DFT results

| Crystal | Symmetry | Functional | Result |
|---|---|---|---|
| TaMoS4 | Cm, no. 8 | r2SCAN+rVV10 | electron mass (along c) 0.50 m_e; electron mass (along b) 1.1 m_e; electron mass (normal to the bc plane) 17 m_e |
| CsSnICl2 | P21/m | r2SCAN+rVV10 | mean Bader basin volume (Cs) 38.0 Å³; mean Bader basin volume (Sn) 27.4 Å³; mean Bader basin volume (I) 50.3 Å³; mean Bader basin volume (Cl) 34.5 Å³ |
| Hf2N2S | P-3m1, no. 164 | DFT-r2SCAN | field gradient Vzz (Hf) 13.5 ×10²¹ V/m²; field gradient's asymmetry (Hf) 0.00; quadrupole coupling size (Hf) 1096 MHz; highest NQR line (Hf) 235 MHz; field gradient Vzz (N) -0.67 ×10²¹ V/m²; field gradient's asymmetry (N) 0.00 |
| La2Ni3PdAs4 | P-4m2, no. 115 | DFT-r2SCAN | volume 17.7 Å³/atom |